Task: estimate the LAK result for rhombohedral Ag2MnV3O8 (R3m, No. 160) (remark: not the ground state).
Answer: magnetization M 0.57 μB/atom